At the RPBE level, AsH3 adsorbed on bare Ir(111) (coverage 0.98 per nm², intact) (remark: at best metastable, as a reacted form is lower in r2SCAN+rVV10) shows a shortest As(adsorbate)-Ir(surface) bond length of 2.41 Å.